{"formula": "α-cristobalite SiO2(101) with 4.9 single silanols per nm²", "case": "reaction O-WF5* + HCOOH → O-WF4(O2CH)* + HF (co-reactant's ligand exchange; following O-H* + WF6 → O-WF5* + HF; the grafted W is bonded to one O of the surface), 1.63 nm² cell", "xc": "transition-state theory on rev-vdW-DF2//r2SCAN+rVV10", "remark": "r2SCAN+rVV10 missed its lab check on barriers; a higher saddle may lie on the way; the products lie above the transition state", "common logarithm of the rate coefficient in s⁻¹ for reaction from the adsorbed state at T = 300 °C": 2.6, "common logarithm of the rate coefficient in s⁻¹ for reaction from the adsorbed state at T = 400 °C": 4.0}